Computed values

Sc3CuO6 (space group #2), +3% biaxial strain in the (010) plane, other dimensions held by r²SCAN => lowest q = 0 optical phonon frequency ν_opt (minus sign if imaginary) 150.8 cm⁻¹
zinc-blende HgS, +1% biaxial strain in the (001) plane by WC (remark: doubtful: the pseudopotential, basis or grid may have caused an error) => lowest q = 0 optical phonon frequency ν_opt (minus sign if imaginary) 202.3 cm⁻¹
PdPtNi2GeSi (space group P4mm), -1.6% uniaxial strain along [110] by MACE-MPA-0 (machine-learned potential) => lowest q = 0 optical phonon frequency ν_opt (minus sign if imaginary) 80.38 cm⁻¹
K2Li4BiAs (space group #25) by HSE => lowest q = 0 optical phonon frequency ν_opt (minus sign if imaginary) 59.61 cm⁻¹